Computed values

DFT (LDA) gives orthorhombic Ta2VC3 in Immm (-2.4% biaxial strain in the (001) plane) a calculated VBM–CBM gap of 0.00 eV.